Simulation summary

Q: What does r²SCAN give for Bi1 Fe1 Y4 [C2/c]?
A: The V/N is 28.3 Å3/atom.